* amorphous Ga-Zn mixed oxide with a molar Ga-to-Zn ratio of 5:1, O atom (bonded to 2 Ga and 1 Zn; 3.08 Å from the defect) at an O vacancy with one H 2.1 Å away (charge -1; as H on metal; the missing O was bonded to 3 Ga; the metals nearest to the vacant site are Ga at 1.5 Å, Ga at 1.7 Å, Ga at 2.5 Å, Ga at 3.5 Å and Zn at 3.5 Å): r²SCAN (remark: not checked against measurements; a learned potential made the glass; metals trap two of the electrons; without the cell's charged background, about 0.2 eV higher per unit of positive charge; with the core hole its sign may differ) O 1s binding energy shift in the initial-state approximation, relative to the O mean in the pristine film -0.09 eV, initial-state O 1s core-level shift (CLS) from the same atom's binding energy in the pristine structure 0.00 eV
* gaseous InMe2(acac), name: (acetylacetonato)dimethylindium: G0W0@ωB97X-D3(BJ)//ωB97X-D3(BJ) (remark: not checked against measurements) binding energy of occupied level 2, counted from the highest, with levels of like energy grouped 9.5 eV, binding energy of occupied level 3, counted from the highest, with levels of like energy grouped 9.9 eV, binding energy of occupied level 4, counted from the highest, with levels of like energy grouped 10.3 eV, binding energy of occupied level 5, counted from the highest, with levels of like energy grouped 11.9 eV, binding energy of occupied level 6, counted from the highest, with levels of like energy grouped 12.4 eV, binding energy of occupied level 7, counted from the highest, with levels of like energy grouped 13.1 eV